DFT results

Crystal, Space group, Case, Theory, Remark, Density of states within about 0.2 eV of the Fermi level [states/eV per atom]
GaCuO2, Cmc2_1, +0.8% [001] uniaxial strain, LDA, doubtful, 0.169